Calculated properties

crystal, space group, functional, remark, top optical phonon [cm-1]
KSe3Cl, R3m, LDA, without LO-TO splitting, 293